Calculated properties

When substitutional N on one Si site 1.9 Å below the Si-terminated NbSi2(10-12) surface (N shifts off the site during geometry optimization) is calculated with BEEF-vdW on rescaled rev-vdW-DF2 geometries (remark: the same calculation in rev-vdW-DF2 missed its lab check on pure metals), the formation energy of substitutional N at the Si site relative to NH3(g) − 3/2 H2(g) and Si(s) is 2.20 eV and the E_seg (vs. equivalent site 4.1 Å deep, negative when this site is preferred) is -1.08 eV.
We ran rev-vdW-DF2 on the RhAl(110) slab with one N atom substituted at the Rh site 2.3 Å below its Al/Rh-terminated surface (N shifts off the site during geometry optimization) (remark: this method missed its lab check on pure metals; metastable, as the impurity lies lower away from the site) and found that its formation energy of substitutional N at the Rh site relative to NH3(g) − 3/2 H2(g) and Rh(s) is 3.49 eV and its E_seg (vs. equivalent site 4.3 Å deep, negative when this site is preferred) is -0.44 eV.
When the IrAl(110) slab with one Ag atom substituted at the Ir site 0.3 Å below its Al/Ir-terminated surface is calculated with rev-vdW-DF2 (remark: this method missed its lab check on pure metals), the Ag-for-Ir substitution energy vs. solid silver and iridium is 0.66 eV and the E_seg (vs. equivalent site 4.4 Å deep, negative when this site is preferred) is -1.50 eV.
When substitutional Sb on one Al site 4.0 Å below the Al-terminated Al3Ta(110) surface is calculated with BEEF-vdW on rescaled rev-vdW-DF2 geometries (remark: the same calculation in rev-vdW-DF2 missed its lab check on pure metals), the formation energy of substitutional Sb at the Al site relative to SbH3(g) − 3/2 H2(g) and Al(s) is 0.68 eV.
We ran rev-vdW-DF2 on Zn-doped stepped Ir(211) (one dopant atom on the Ir site 2.2 Å below the surface) (remark: this method missed its lab check on pure metals) and found that its Zn-for-Ir substitution energy vs. solid zinc and iridium is -0.38 eV and its E_seg (vs. equivalent site 4.6 Å deep, negative when this site is preferred) is -0.51 eV.
When B in place of one Sc atom 4.8 Å below the Sc-terminated ScSi(010) surface (axes c < a < b, B relaxes off the site) is calculated with BEEF-vdW on rescaled rev-vdW-DF2 geometries (remark: the same calculation in rev-vdW-DF2 missed its lab check on pure metals; run without spin, though it may be magnetic), the formation energy of substitutional B at the Sc site relative to BH3(g) − 3/2 H2(g) and Sc(s) is 3.15 eV.
We ran rev-vdW-DF2 on substitutional Ta on one Al site 5.4 Å below the Al-terminated Al3Ti(110) surface (remark: this method missed its lab check on pure metals) and found that its Ta-for-Al substitution energy vs. solid tantalum and aluminum is 1.29 eV.
We ran BEEF-vdW on rescaled rev-vdW-DF2 geometries on a single F-for-Ta substitution 0.8 Å under the terminating Si plane of TaSi2(10-12) (F shifts off the site during geometry optimization) (remark: the same calculation in rev-vdW-DF2 missed its lab check on pure metals; metastable, as the impurity lies lower away from the site) and found that its energy to replace one tantalum atom with fluorine, referred to gaseous HF less half a molecule of H2 and to solid tantalum is 1.54 eV and its E_seg (vs. equivalent site 4.2 Å deep, negative when this site is preferred) is -3.00 eV.
We ran r2SCAN+rVV10 on rescaled rev-vdW-DF2 geometries on Sb in place of one Rh atom 3.3 Å below the Si-terminated MnP-type RhSi(011) surface (axes b < a < c) (remark: the same calculation in rev-vdW-DF2 missed its lab check on pure metals; a whole plane shifted sideways, so it may depend on the slab's size; metastable, as a structure with a displaced host atom lies lower) and found that its formation energy of substitutional Sb at the Rh site relative to SbH3(g) − 3/2 H2(g) and Rh(s) is 2.26 eV.
When Pt in place of one Si atom in the top plane of the Si-terminated IrSi(011) surface (axes b < a < c) is calculated with rev-vdW-DF2 (remark: this method missed its lab check on pure metals), the Pt-for-Si substitution energy vs. solid platinum and silicon is 2.04 eV.
We ran BEEF-vdW on rescaled rev-vdW-DF2 geometries on O in place of one W atom 4.4 Å below the W(110) surface (O relaxes off the site) (remark: the same calculation in rev-vdW-DF2 missed its lab check on pure metals) and found that its incorporation energy of O in place of W (vs. gaseous H2O less H2 for O, crystalline W for the removed atom) is 3.47 eV.
When Mg in place of one Ni atom 3.8 Å below the Ni-terminated δ-Ni2Si(100) surface (axes b < a < c) is calculated with r2SCAN+rVV10 on rescaled rev-vdW-DF2 geometries (remark: the same calculation in rev-vdW-DF2 missed its lab check on pure metals; the clean slab may be magnetic), the Mg-for-Ni substitutional energy E_subst (reference states: pure solid Mg, pure ferromagnetic solid Ni) is 1.65 eV.
We ran rev-vdW-DF2 on Nb(110) with one top-layer Nb atom replaced by Sn (remark: this method missed its lab check on pure metals) and found that its substitution energy referenced to solid α-Sn and solid Nb is -1.63 eV and its E_seg (vs. equivalent site 4.6 Å deep, negative when this site is preferred) is -0.94 eV.
When Ru in place of one Zr atom 4.3 Å below the Si-terminated ZrSi2(021) surface (axes c < a < b) is calculated with r2SCAN+rVV10 on rescaled rev-vdW-DF2 geometries (remark: the same calculation in rev-vdW-DF2 missed its lab check on pure metals), the Ru-for-Zr substitution energy vs. solid ruthenium and zirconium is 2.94 eV and the E_seg (vs. equivalent site 4.6 Å deep, negative when this site is preferred) is 0.08 eV.
We ran BEEF-vdW on rescaled rev-vdW-DF2 geometries on Ag-doped stepped Rh(211) (one dopant atom on the Rh site 0.7 Å below the surface) (remark: the same calculation in rev-vdW-DF2 missed its lab check on pure metals) and found that its Ag-for-Rh substitution energy vs. solid silver and rhodium is 0.09 eV and its E_seg (vs. equivalent site 4.5 Å deep, negative when this site is preferred) is -1.06 eV.
When Ni_Nb in a-Ni60Nb40 (avg. over sites) is calculated with PBEsol on r2SCAN geometries (remark: not checked against measurements; a learned potential made the glass; only 2 sites gave a value), the substitutional formation energy referenced to bulk Ni and bulk Nb is 0.41 eV.
When Cl in place of one N atom 2.4 Å below the N-terminated ε-TaN(10-11) surface is calculated with BEEF-vdW on rescaled rev-vdW-DF2 geometries (remark: the same calculation in rev-vdW-DF2 missed its lab check on pure metals; metastable, as the impurity lies over 1 eV lower away from the site), the substitution energy (Cl taken from gaseous HCl minus ½ H2, N returned to gaseous NH3 minus 3/2 H2) is 5.51 eV and the E_seg (vs. equivalent site 4.8 Å deep, negative when this site is preferred) is -0.29 eV.
We ran PBEsol on r2SCAN geometries on V on Ta's site in amorphous Ru50Ta50 (mean over sites) (remark: not checked against measurements; a learned potential made the glass; only 2 sites gave a value) and found that its substitutional formation energy referenced to bulk V and bulk Ta is 0.34 eV.
When a single Sb-for-Mo substitution 0.6 Å under the terminating Si plane of Mo3Si(110) (Sb shifts off the site during geometry optimization) is calculated with BEEF-vdW on rescaled rev-vdW-DF2 geometries (remark: the same calculation in rev-vdW-DF2 missed its lab check on pure metals), the formation energy of substitutional Sb at the Mo site relative to SbH3(g) − 3/2 H2(g) and Mo(s) is -0.72 eV and the E_seg (vs. equivalent site 4.1 Å deep, negative when this site is preferred) is -2.38 eV.
When Rh_Ta in a-Ta50Si20N30 (avg. over sites) is calculated with DFT-r2SCAN (remark: not checked against measurements; a learned potential made the glass), the substitutional formation energy referenced to bulk Rh and bulk Ta is 0.63 eV.
We ran r2SCAN+rVV10 on rescaled rev-vdW-DF2 geometries on substitutional Ge on one Si site 3.0 Å below the Si-terminated NiSi2(111) surface (remark: the same calculation in rev-vdW-DF2 missed its lab check on pure metals) and found that its Ge-for-Si substitution energy vs. solid germanium and silicon is 0.54 eV and its E_seg (vs. equivalent site 4.6 Å deep, negative when this site is preferred) is 0.00 eV.
When one S atom filling a single Al vacancy 4.9 Å beneath the Al/Sc-terminated (111) facet of Al3Sc is calculated with rev-vdW-DF2 (remark: this method missed its lab check on pure metals), the incorporation energy of S in place of Al (vs. gaseous H2S less H2 for S, crystalline Al for the removed atom) is -0.04 eV.
We ran r2SCAN+rVV10 on rescaled rev-vdW-DF2 geometries on a single Mg_Si defect in the first atomic layer of Ni/Si-terminated NiSi(111) (lattice constants ordered b < a < c) (remark: the same calculation in rev-vdW-DF2 missed its lab check on pure metals) and found that its Mg-for-Si substitution energy vs. solid magnesium and silicon is -0.28 eV and its E_seg (vs. equivalent site 4.9 Å deep, negative when this site is preferred) is -0.98 eV.
We ran BEEF-vdW on rescaled rev-vdW-DF2 geometries on Sn-doped stepped Ru(10-15) (one dopant atom on the Ru site 2.3 Å below the surface) (remark: the same calculation in rev-vdW-DF2 missed its lab check on pure metals) and found that its substitution energy referenced to solid α-Sn and solid Ru is 0.49 eV and its E_seg (vs. equivalent site 3.9 Å deep, negative when this site is preferred) is -0.11 eV.